First-principles data

r2SCAN+SOC gives the Zr(Ti) defect in Nb3TiC2Ge2 (P3m1) (1/4 substitution) a near-Fermi-level density of states (DOS, window half-width ≈ 0.4 eV) of 0.440 states/eV per atom.
GGA-PBEsol gives the (110) surface of Mg5Hf3 (P4/mmm) (4.4 Å film) a near-Fermi-level density of states (DOS, window half-width ≈ 0.2 eV) of 0.918 states/eV per atom.
LDA gives MgZnSn (Cmc21) (remark: doubtful) a near-Fermi-level density of states (DOS, window half-width ≈ 0.4 eV) of 0.268 states/eV per atom.
WC predicts that the neutral Si(Mo) defect (6-fold site) in Mo10Si5P (C2) (periodic cell with 32 atoms) has a near-Fermi-level density of states (DOS, window half-width ≈ 0.4 eV) of 0.715 states/eV per atom.
MS-PBEl predicts that CdAuSn (F-43m) has a near-Fermi-level density of states (DOS, window half-width ≈ 0.4 eV) of 0.325 states/eV per atom.
HSE predicts that AcHgO6I (P312) has a calculated largest gap near EF of 3.099 eV and a calculated E_LUMO − E_HOMO of 3.099 eV.
r²SCAN gives the (100) surface of MgSc2Au2 (P4/mbm) (15.3 Å thin film) a mean NN distance of 2.785 Å, a film thickness measured between the outermost atomic centers of 13.72 Å and a minimum distance between any two atoms of 2.734 Å.
HSE12 gives LiZrPdIn (F-43m) a calculated largest gap near EF of 0.925 eV and a calculated E_LUMO − E_HOMO of 0.925 eV.
HSE predicts that Au2In3Sb (P-4m2) has an elastic tensor component C33 of 94.66 GPa, an elastic tensor component C44 of 16.36 GPa and a polycrystalline Poisson's ratio ν (Hill average) of 0.383.
vdW-DF-C09 gives the (010) surface of Ta2W4Mo (Cm) (6.7 Å film) (remark: doubtful: it includes the strain energy of another functional's geometry) an E_surf of 3.78 J m-2.
MACE-MPA-0 (machine-learned potential) gives Ti3Mn5In (Imm2) a Debye temperature from elastic constants of 370.6 K.
HSE gives Ba2PtCuZn6 (R-3m) a near-Fermi-level density of states (DOS, window half-width ≈ 0.2 eV) of 0.452 states/eV per atom.
GGA-PBEsol gives CsRbTe3 (Cmc21) a lowest zone-centre optic mode frequency (negative when imaginary) of 34.84 cm-1.
HSE06+D3(BJ) predicts that the As(S) defect (site 6 of 7) in W2V2S7Se (P3m1) (1/21 substitution) (remark: doubtful: it includes the strain energy of another functional's geometry) has an energy of substitution of 2.39 eV.
r²SCAN predicts that Sc3Ir2Co (P-3m1) has a near-Fermi-level density of states (DOS, window half-width ≈ 0.4 eV) of 0.330 states/eV per atom, a near-EF spin polarization of 8.54 %, a VRH shear modulus G of 73.10 GPa, a modulus of elasticity (Hill average) of 188.7 GPa, an elastic tensor component C11 of 250.8 GPa and an elastic tensor component C12 of 101.1 GPa.
r²SCAN predicts that the Ti(Cr) defect in K2LiCrF6 (Fm-3m) (1/4 substitution) has a unit-cell parameter a of 7.951 Å, a doped-site bond distance d_avg, averaged over the 6 nearest neighbours of 1.971 Å and a volumetric strain based on volume per atom of 0.942 %.